Calculated properties

the reaction MoO2(NH2)Cl2* → MoO2(NH)Cl2* + H* on Mo/N-terminated β-Mo2N(001)
functional: rev-vdW-DF2
remark: this method missed its lab check
activation barrier from the adsorbed reactant: 1.63 eV

COH* dissociation to CO* + H* at the (111) surface of iridium
functional: optB88-vdW//rev-vdW-DF2
remark: the same calculation in rev-vdW-DF2 missed its lab check
activation barrier from the adsorbed reactant: 1.11 eV

CH₂NH* → CH₂* + NH* on Mo(111)
functional: optB88-vdW//rev-vdW-DF2
remark: the same calculation in rev-vdW-DF2 missed its lab check
activation barrier from the adsorbed reactant: 0.92 eV
energy of the transition state relative to the gas-phase reactant: -1.41 eV

H atom transfer from adsorbed CH₃C(CH₃)CH₃ to the Al-terminated RuAl(100) surface, leaving CH₃C(CH₂)CH₃*
functional: optB88-vdW//rev-vdW-DF2
remark: the same calculation in rev-vdW-DF2 missed its lab check
activation barrier from the adsorbed reactant: 1.39 eV